Simulation summary

amorphous InGaZnO4 of low density (4.75 g/cm³), In atom (bonded to 5 O; 3.65 Å from the defect) at an O vacancy (charge 0; the missing O was bonded to 1 In, 1 Ga and 1 Zn; nearest metals In at 1.6 Å, Ga at 1.7 Å, Zn at 1.8 Å, In at 3.7 Å and Zn at 4.0 Å); r2SCAN (remark: such values missed their lab check, which had only other elements; a learned potential made the glass); nuclear quadrupole interaction constant C_Q(¹¹⁵In): -152 MHz; η_Q: 0.65
amorphous In-Ga-Zn oxide (In:Ga:Zn = 10:1:1), In atom (bonded to 5 O; 3.67 Å from the defect) at an O vacancy holding two H (charge +2; as one H on metal and a hydroxyl; the missing O was bonded to 2 In, 1 Ga and 1 Zn; nearest metals In at 2.1 Å, Zn at 2.2 Å, In at 2.2 Å, Ga at 2.4 Å and Ga at 3.7 Å); LAK on r²SCAN geometries (remark: such values missed their lab check, which had only other elements; a learned potential made the glass; the sign means little, as η is near 1); nuclear quadrupole interaction constant C_Q(¹¹⁵In): 162 MHz
amorphous indium gallium zinc oxide with an atomic ratio of In:Ga:Zn = 1:1:4, In atom (bonded to 5 O; 3.24 Å from the defect) at an O vacancy holding two H (charge +2; as one H on metal and a hydroxyl; the missing O was bonded to 2 Ga and 1 Zn; nearest metals Ga at 1.8 Å, Zn at 1.9 Å, Ga at 2.0 Å, Ga at 3.2 Å and Ga at 3.4 Å); r2SCAN (remark: such values missed their lab check, which had only other elements; a learned potential made the glass); nuclear quadrupole interaction constant C_Q(¹¹⁵In): -103 MHz; η_Q: 0.88
non-crystalline In-Ga oxide of metal composition In:Ga = 1:1, In atom (bonded to 5 O at 2.08 to 2.31 Å), defect-free quenched configuration #2; LAK on r²SCAN geometries (remark: such values missed their lab check, which had only other elements; a learned potential made the glass); nuclear quadrupole interaction constant C_Q(¹¹⁵In): -158 MHz
amorphous indium gallium zinc oxide with an atomic ratio of In:Ga:Zn = 2:1:1, In atom (bonded to 6 O; to 5 O without the defect; 3.48 Å from the defect) at interstitial H (charge -1; as H on metal; nearest metals In at 1.8 Å, In at 2.3 Å, Zn at 2.4 Å, Zn at 3.0 Å and Zn at 3.1 Å); LAK on r²SCAN geometries (remark: such values missed their lab check, which had only other elements; a learned potential made the glass; usually not the lowest form at this charge; the sign means little, as η is near 1); nuclear quadrupole interaction constant C_Q(¹¹⁵In): 120 MHz
amorphous indium gallium zinc oxide with an atomic ratio of In:Ga:Zn = 4:2:3, In atom (bonded to 5 O; 2.78 Å from the defect) at interstitial H (charge -1; as a hydroxyl; nearest metals In at 2.3 Å, In at 2.5 Å, Zn at 2.5 Å, In at 2.6 Å and In at 2.8 Å); LAK on r²SCAN geometries (remark: such values missed their lab check, which had only other elements; a learned potential made the glass; metals trap two of the electrons, and in HSE06 such forms are almost never as stable as charge +1); nuclear quadrupole interaction constant C_Q(¹¹⁵In): 339 MHz
amorphous indium gallium zinc oxide with an atomic ratio of In:Ga:Zn = 3:1:2, In atom (with a share of the trapped electrons; neighbours O at 2.14, 2.18, 2.22, 2.23 and 2.40 Å; nearest metal Ga at 3.06 Å; 1.94 Å from the defect) at an O vacancy (charge 0; the missing O was bonded to 2 In, 1 Ga and 1 Zn; nearest metals Ga at 1.5 Å, In at 1.9 Å, Zn at 2.0 Å, In at 2.6 Å and Ga at 3.0 Å); r2SCAN (remark: such values missed their lab check, which had only other elements; a learned potential made the glass); nuclear quadrupole interaction constant C_Q(¹¹⁵In): 148 MHz; η_Q: 0.29
amorphous indium gallium zinc oxide with an atomic ratio of In:Ga:Zn = 2:1:2, In atom (bonded to 4 O; 3.46 Å from the defect) at an O vacancy holding one H (charge +1; as H on metal; the missing O was bonded to 1 In, 1 Ga and 1 Zn; nearest metals Ga at 1.8 Å, Zn at 1.9 Å, In at 2.2 Å, In at 3.5 Å and Ga at 3.5 Å); HSE06 on r²SCAN geometries (remark: such values missed their lab check, which had only other elements; a learned potential made the glass); nuclear quadrupole interaction constant C_Q(¹¹⁵In): 341 MHz